- methyl-terminated amorphous SiO2 with residual OH (2.8 Si-CH3 and 1.4 OH per nm²), a model of SiOCH, reaction tBuCOOH → C5H10O2(CH3)* (in which the surface's Si-C bond parts, with what it took from the surface in brackets; tBuCOOH = pivalic acid), at a gas pressure of 10 Pa, in a 1.45 nm² simulation cell: transition-state theory on optB88-vdW//r2SCAN+rVV10 (remark: r2SCAN+rVV10 missed its lab check on sticking probabilities; one patch of a glass that a learned potential made; the slab may have a lower form; with estimated vibrations) log10 of the rate constant from the adsorbed state in s⁻¹ at 250 °C -20.5